Simulation summary

1. monoclinic Ti$_8$CoIr (P2$_1$/m, no. 11), [001], [100] shear strain component = +2.25%: rVV10 density of states within about 0.4 eV of the Fermi level 1.312 states/eV per atom
2. orthorhombic TiReTe$_4$ (Pmmn, no. 59): r²SCAN+rVV10 density of states within about 0.4 eV of the Fermi level 0.422 states/eV per atom
3. orthorhombic Ta$_2$MoWPt$_2$Al$_{10}$ (Fmm2, no. 42), at 5 GPa: DFT (PBEsol) density of states within about 0.4 eV of the Fermi level 0.411 states/eV per atom
4. hexagonal WN (P6$_3$mc, no. 186): DFT-LDA density of states within about 0.4 eV of the Fermi level 0.385 states/eV per atom